r2SCAN gives SrHfNb2O8 (space group P-3m1, #164) a harmonic average of the effective mass of holes over crystal directions of 3.112 m₀.
r2SCAN predicts that Li2YSbTeSe3 (space group Pm, #6) has a harmonic average of the effective mass of holes over crystal directions of 0.336 m₀, a highest Γ-point phonon frequency of the simulation cell of 272.3 cm-1 and a mixing energy relative to Li2YSbTe4 and Li2YSbSe4 in the P2/m structure of 19.70 meV per atom.